First-principles data

- scheelite-type CaZnF₄, (001)-oriented surface, 11.0 Å film: PBEsol E_vac − E_CBM 3.29 eV